## TbTaO4 (terbium orthotantalate) (space group C2/c, No. 15), N dopant on an O site, at (0.24, 0.47, 0.21), Wyckoff 8f
r²SCAN with HSE06 band edges results
unpaired electrons (charge +3): 0.00
unpaired electrons (charge +2): 1
unpaired electrons (charge +1): 0.00
unpaired electrons (charge 0): 1
unpaired electrons (charge -1): 0.00

## Cd2GeSiP4 (space group I-4, No. 82), Al dopant on a Si site, in the growth regime where the defect forms most readily
r²SCAN with HSE06 band edges results
formation energy with Fermi level at valence band top (charge 0): 1.13 eV
formation energy with Fermi level at valence band top (charge -1): 1.17 eV

## cubic barium dichloride(331) slab (space group Fm-3m, No. 225), top layer Cl, then Ba
r²SCAN+rVV10 results
computed gap at face: 5.82 eV

## K2NiF4-type distrontium stannate (space group I4/mmm, No. 139), H interstitial, in the growth regime where the defect forms most readily
r²SCAN with HSE06 band edges results
formation energy with Fermi level in mid gap: 0.49 eV

## K2UO4 (space group I4/mmm), Sr on K's site
r²SCAN with HSE06 band edges results
unpaired electrons (charge +1): 0.00
unpaired electrons (charge 0): 1

## HfZrN2 (space group P63/mmc), (10-10) surface, ending in Zr (out of ZrN2) over 2 N (out of ZrN2) and 2 Hf
r²SCAN results
tensile surface stress averaged over directions: 2.8 N/m

## NdSF (space group P4/nmm), (100) surface, ending in NdSF over NdSF, from the bulk band edges
r²SCAN results
remark: 4f levels left out
ionization potential: 5.73 eV

## BaO3(011) slab (space group Aea2, No. 41), top layer a half-occupied layer of O, then Ba, from the bulk band edges
HSE results
electron affinity: 0.08 eV

## Fe4Ba5S11(100) slab (space group Pmn2_1, No. 31), top layer S, then Ba and BaS, from the bulk band edges
HSE results
ionization potential: 5.22 eV

## In5CoSm(112) slab (space group P4/mmm, No. 123), top layer 2 In, then SmCoIn
r²SCAN results
tensile surface stress averaged over directions: 1.9 N/m

## Ta2Sr4O9 (space group P6_3/m, No. 176), F dopant on an O site, Wyckoff position 12i (0.08, 0.35, 0.6)
r²SCAN with HSE06 band edges results
transition level above valence band (+1/0): 4.71 eV
transition level below conduction band (+1/0): 1.18 eV
transition level above valence band (0/-1): 4.97 eV
transition level below conduction band (0/-1): 0.92 eV

## YInO3 (space group P63cm), Cl on O's site, site 6c at 0.36 0 0.44, in the growth that favours it most
r²SCAN with HSE06 band edges results
formation energy with Fermi level at valence band top (charge +1): -1.22 eV
formation energy with Fermi level at valence band top (charge 0): 2.31 eV